Computed values

crystal; system; method; remark; quadrupole coupling C_Q of ⁷¹Ga [MHz]
non-crystalline Ga-Zn oxide of metal composition Ga:Zn = 5:1; "Ga atom (bonded to 5 O; 3.59 Å from the defect) at an O vacancy (charge 0; the missing O was bonded to 3 Ga; nearest metals Ga at 1.6 Å, Ga at 1.7 Å, Ga at 2.1 Å, Zn at 2.8 Å and Ga at 3.0 Å)"; LAK on r2SCAN geometries; "such values missed their lab check; a learned potential made the glass"; 22.0
amorphous-phase Ga₂O₃; Ga atom (bonded to 4 O at 1.85 to 1.87 Å), defect-free, quenched sample 6; LAK on r2SCAN geometries; "such values missed their lab check; a learned potential made the glass; the sign means little, as η is near 1"; 18.2
amorphous In-Ga oxide (In:Ga = 1:2); Ga atom (bonded to 5 O at 1.87 to 2.06 Å), defect-free, quenched sample 5; r2SCAN with semicore states; "such values missed their lab check; a learned potential made the glass"; -11.7